DFT results

compound	case	theory	remark	avg. F–Sr ICOHP, added F bonded to 2 Sr and 2 Ti [eV]	mean F-Sr bond order ICOBI for added F bonded to 2 Sr and 2 Ti	mean F–Ti bond ICOHP for added F coordinated by 2 Sr and 2 Ti atoms [eV]	ICOBI F–Ti bond order averaged over added F with 2 Sr and 2 Ti neighbors
tetragonal SrTiO3(001) (TiO2 termination), clean at the outset, after O→F exchange of 0.8 O per nm² with 2 F per O removed	1.21 nm² cell	r2SCAN+rVV10	from a provisional projection	-0.59	0.05	-2.14	0.23